DFT results

With OFR2, we obtain for FeV3 (Pm-3n) a formation energy of -0.17 eV per atom.

With WC, we obtain for chalcopyrite CdGeAs2 (I-42d) (remark: doubtful: it includes the strain energy of another functional's geometry) a formation energy of -0.05 eV per atom. In experiments on it, the formation enthalpy is -64.8 kJ/mol.

Calculations on LiNbPbRu (F-43m) with RPA@r²SCAN (remark: doubtful: it includes the strain energy of another functional's geometry) yield a formation energy of -0.17 eV per atom.

Calculations on IrPt3Cu2Al3 (Pmm2) with DFT-r2SCAN yield a formation energy of -0.26 eV per atom.

With DFT-r2SCAN, we obtain for Al2Cd5 (C2/c) a formation energy of 0.15 eV per atom.

Calculations on ordered RhAl0.625Ga0.375 (P1) (P1 order with 50% unlike pairs) with r²SCAN+SOC (remark: doubtful: it includes the strain energy of another functional's geometry) yield a formation energy of -0.86 eV per atom.

Calculations on CN5Ta6 (Amm2) with optPBE-vdW yield a formation energy of -1.15 eV per atom.

With DFT-PBEsol, we obtain for S2Se2Te3Zn7 (C2/m) a formation energy of -0.32 eV per atom.

With DFT-r2SCAN, we obtain for FLuO3Sr2 (P4/nmm) a formation energy of -3.50 eV per atom.

With SevenNet-0 (machine-learned potential), we obtain for As3BiGa4 (P-43m) a formation energy of -0.22 eV per atom.

Calculations on TaWCSi (R3m) with RPA@r²SCAN yield a formation energy of -0.12 eV per atom.

With MACE-MPA-0 (machine-learned potential), we obtain for BaO8Sr5Zr (Immm) a formation energy of -2.98 eV per atom.